crystal	system	theory	remark	result
the aqueous cleavage of the Si-C bond of SiF3-CH2CH2SiH3 (a cluster model of SiC or SiCO) by OH⁻	3 further explicit waters, etchant at 1 mol/L, associative path	ωB97M-V/SMD//B3LYP-D4	this method missed its lab check; the change with temperature is unreliable	Gibbs free energy barrier at 80 °C (largest rise from the reactants or any preceding minimum) 144.2 kJ/mol; log10(k_Eyring/s⁻¹) per bond at 80 °C with 1 mol/L etchant -8.5
the aqueous cleavage of the Mo-N bond of MoO2(OH)-NHMoO2OH (a cluster model of the oxidised surface of a nitride of Mo) by F⁻	3 further explicit waters, etchant at 1 mol/L, a path on which the metal first binds the new group	ωB97M-V/SMD//B3LYP-D4	this method missed its lab check; the change with temperature is unreliable; the metal has fewer neighbors than in many solids, so may react far more easily than its film; the metal may hold too few waters; ωB97M-V's barriers on metals are below measured ones; forms with a further bridge, which can be much lower, were left out	Gibbs free energy barrier at 80 °C (largest rise from the reactants or any preceding minimum) 27.8 kJ/mol; log10(k_Eyring/s⁻¹) per bond at 80 °C with 1 mol/L etchant 8.8
Ge–Se bond scission in GeH2(OH)-SeGeH3, a molecular model of GeSe, via acidic hydrolysis with H3O⁺ in water	associative pathway, 3 additional explicit waters, etchant concentration 1 mol/L	ωB97M-V/SMD//B3LYP-D4	this method missed its lab check; the change with temperature is unreliable; probably too high, as the hydronium must stay beside the bond	Gibbs free energy barrier at 80 °C (largest rise from the reactants or any preceding minimum) 111.0 kJ/mol; log10(k_Eyring/s⁻¹) per bond at 80 °C with 1 mol/L etchant -3.6; Gibbs free energy barrier at 160 °C (largest rise from the reactants or any preceding minimum) 127.2 kJ/mol; log10(k_Eyring/s⁻¹) per bond at 160 °C with 1 mol/L etchant -2.4
aqueous Ti(OH)3-OTi(OH)3 + F⁻ reaction (Ti–O cleavage, TiO2 cluster model)	4 extra explicit H2O, [etchant] = 1 M, incoming ligand coordinates to the metal first	ωB97M-V/SMD//B3LYP-D4	this method missed its lab check; the change with temperature is unreliable; the metal has fewer neighbors than in many solids, so may react far more easily than its film; the metal may hold too few waters; ωB97M-V's barriers on metals are below measured ones; forms with a further bridge, which can be much lower, were left out	Gibbs free energy barrier at 80 °C (largest rise from the reactants or any preceding minimum) 37.5 kJ/mol; log10(k_Eyring/s⁻¹) per bond at 80 °C with 1 mol/L etchant 7.3
H3O⁺-assisted cleavage of the Si–N bond of Si(NHSiH3)2(OH)-NHSiH3 (a Si3N4 model cluster) by H3PO4 in water	explicit solvation by 3 extra waters, 1 molar etchant in preassociated form, associative channel	ωB97M-V/SMD//B3LYP-D4	this method missed its lab check; the change with temperature is unreliable; ωB97M-V's Si-N barriers are far below those from measured etch rates	Gibbs free energy barrier at 80 °C (largest rise from the reactants or any preceding minimum) 55.8 kJ/mol; log10 of the Eyring rate constant per bond (s⁻¹) at 80 °C and 1 M preassociated etchant 4.6; Gibbs free energy barrier at 160 °C (largest rise from the reactants or any preceding minimum) 73.0 kJ/mol; log10 of the Eyring rate constant per bond (s⁻¹) at 160 °C and 1 M preassociated etchant 4.2
the aqueous cleavage of the Si-N bond of Si(OH)3-NH2 (a cluster model of silicon nitride) by HF2⁻	1 further explicit water, etchant at 1 mol/L, associative path	ωB97M-V/SMD//B3LYP-D4	this method missed its lab check; the change with temperature is unreliable; with so few waters the barrier may be far off; ωB97M-V's Si-N barriers are far below those from measured etch rates	Gibbs free energy barrier at 80 °C (largest rise from the reactants or any preceding minimum) 57.3 kJ/mol; log10(k_Eyring/s⁻¹) per bond at 80 °C with 1 mol/L etchant 4.4
aqueous cleavage of the Ge-S bond of Ge(OH)3-SGeH3 (a cluster model of sulfur-passivated germanium) by HF	associative pathway, 3 additional explicit waters, etchant concentration 1 mol/L	ωB97M-V/SMD//B3LYP-D4	this method missed its lab check; the change with temperature is unreliable	Gibbs free energy barrier at 80 °C (largest rise from the reactants or any preceding minimum) 81.0 kJ/mol; log10(k_Eyring/s⁻¹) per bond at 80 °C with 1 mol/L etchant 0.9
W–O bond cleavage in WO2(OH)-OWO2OH (a cluster model of WO3) by H2O2 in aqueous solution with the reagent's O–O bond left intact	3 extra explicit H2O, [etchant] = 1 M, incoming ligand coordinates to the metal first	ωB97M-V/SMD//B3LYP-D4	this method missed its lab check; the change with temperature is unreliable; the metal has fewer neighbors than in many solids, so may react far more easily than its film; the metal may hold too few waters; ωB97M-V's barriers on metals are below measured ones; forms with a further bridge, which can be much lower, were left out	Gibbs free energy barrier at 80 °C (largest rise from the reactants or any preceding minimum) 59.6 kJ/mol; log10(k_Eyring/s⁻¹) per bond at 80 °C with 1 mol/L etchant 4.0
water attack on cluster-modeled SiGe (SiH2(GeH3)-GeH3) with Si-Ge bond rupture in aqueous solution	microsolvated by 4 additional waters, in pure water, direct adduct-free channel	ωB97M-V/SMD//B3LYP-D4	this method missed its lab check; the change with temperature is unreliable; ωB97M-V's barriers for Ge and SiGe are far above those from measured etch rates	Gibbs free energy barrier at 80 °C (largest rise from the reactants or any preceding minimum) 129.4 kJ/mol; log10 of the Eyring rate constant per bond (s⁻¹) in pure water at 80 °C -6.3; Gibbs free energy barrier at 160 °C (largest rise from the reactants or any preceding minimum) 144.5 kJ/mol; log10 of the Eyring rate constant per bond (s⁻¹) in pure water at 160 °C -4.5
the aqueous oxidation of the Si-Ge bond of Si(OH)2F-GeH3 (a cluster model of SiGe) by peracetic acid	3 further explicit waters, etchant at 1 mol/L, multistep oxidation	ωB97M-V/SMD//B3LYP-D4	this method missed its lab check; the change with temperature is unreliable; ωB97M-V's barriers for Ge and SiGe are far above those from measured etch rates	Gibbs free energy barrier at 80 °C (largest rise from the reactants or any preceding minimum) 79.9 kJ/mol; log10(k_Eyring/s⁻¹) per bond at 80 °C with 1 mol/L etchant 1.0
the aqueous cleavage of the In-N bond of InF2(H2O)-NHIn(OH)2(H2O) (a cluster model of InN) by H3PO4	3 further explicit waters, etchant at 1 mol/L, a path on which the metal first binds the new group	ωB97M-V/SMD//B3LYP-D4	this method missed its lab check; the change with temperature is unreliable; the metal has fewer neighbors than in many solids, so may react far more easily than its film; the metal may hold too few waters; ωB97M-V's barriers on metals are below measured ones; forms with a further bridge, which can be much lower, were left out	ΔG‡(80 °C, largest rise from reactants or any earlier minimum, incl. off-path) 87.8 kJ/mol; log10(k_Eyring/s⁻¹) per bond at 80 °C with 1 mol/L etchant -0.1; ΔG‡(160 °C, largest rise from reactants or any earlier minimum, incl. off-path) 90.7 kJ/mol; log10(k_Eyring/s⁻¹) per bond at 160 °C with 1 mol/L etchant 2.0
reaction in which H2SO5 in water oxidizes the germanium–silicon bond of the SiGe model cluster Ge(OH)3-SiH3	1 mol dm⁻³ preassociated etchant, 3 further water molecules treated explicitly, oxidation in more than one elementary step	ωB97M-V/SMD//B3LYP-D4	this method missed its lab check; the change with temperature is unreliable; ωB97M-V's barriers for Ge and SiGe are far above those from measured etch rates	Gibbs free energy barrier at 80 °C (largest rise from the reactants or any preceding minimum) 81.7 kJ/mol; log10 of the Eyring rate constant per bond (s⁻¹) at 80 °C and 1 M preassociated etchant 0.8; Gibbs free energy barrier at 130 °C (largest rise from the reactants or any preceding minimum) 92.3 kJ/mol; log10 of the Eyring rate constant per bond (s⁻¹) at 130 °C and 1 M preassociated etchant 1.0
aqueous Si(OSiH3)(OH)2-OSiH3 + F⁻ reaction (Si–O cleavage, SiO2 cluster model)	associative pathway, 6 additional explicit waters, etchant concentration 1 mol/L	ωB97M-V/SMD//B3LYP-D4	this method missed its lab check; the change with temperature is unreliable	Gibbs free energy barrier at 80 °C (largest rise from the reactants or any preceding minimum) 71.1 kJ/mol; log10(k_Eyring/s⁻¹) per bond at 80 °C with 1 mol/L etchant 2.4
aqueous cleavage of the Si-O bond of Si(OH)3-OAs(OH)2 (a cluster model of arsenic-doped oxide) by HF with HCl	explicit solvation by 3 extra waters, 1 molar etchant in preassociated form, associative channel	ωB97M-V/SMD//B3LYP-D4	this method missed its lab check; the change with temperature is unreliable	Gibbs free energy barrier at 80 °C (largest rise from the reactants or any preceding minimum) 53.2 kJ/mol; log10 of the Eyring rate constant per bond (s⁻¹) at 80 °C and 1 M preassociated etchant 5.0
HF2⁻-mediated Si–O bond scission in aqueous Si(CH2Cl)(CH3)2-OSiH3 (a molecular model of a silylated oxide or low-dielectric-constant film)	associative pathway, 3 additional explicit waters, etchant concentration 1 mol/L	ωB97M-V/SMD//B3LYP-D4	this method missed its lab check; the change with temperature is unreliable	Gibbs free energy barrier at 80 °C (largest rise from the reactants or any preceding minimum) 85.7 kJ/mol; log10(k_Eyring/s⁻¹) per bond at 80 °C with 1 mol/L etchant 0.2
hydrolytic cleavage of the Si-O bond in aqueous Si(CH3)3-OH (a cluster representing a low-k OSG dielectric)	microsolvated by 3 additional waters, in pure water, direct adduct-free channel	ωB97M-V/SMD//B3LYP-D4	this method missed its lab check; the change with temperature is unreliable	Gibbs free energy barrier at 80 °C (largest rise from the reactants or any preceding minimum) 164.9 kJ/mol; log10 of the Eyring rate constant per bond (s⁻¹) in pure water at 80 °C -11.5; Gibbs free energy barrier at 160 °C (largest rise from the reactants or any preceding minimum) 179.1 kJ/mol; log10 of the Eyring rate constant per bond (s⁻¹) in pure water at 160 °C -8.6
breaking of the Si–O bond of Si(CH3)2–O by H3PO4 in aqueous solution, in the Si(CH3)2O(SiH2O)2 ring representing a low-k organosilicate	explicit solvation by 3 extra waters, 1 molar etchant, direct channel, not via an adduct	ωB97M-V/SMD//B3LYP-D4	this method missed its lab check; the change with temperature is unreliable	Gibbs free energy barrier at 80 °C (largest rise from the reactants or any preceding minimum) 110.1 kJ/mol; log10(k_Eyring/s⁻¹) per bond at 80 °C with 1 mol/L etchant -3.4; Gibbs free energy barrier at 160 °C (largest rise from the reactants or any preceding minimum) 126.8 kJ/mol; log10(k_Eyring/s⁻¹) per bond at 160 °C with 1 mol/L etchant -2.3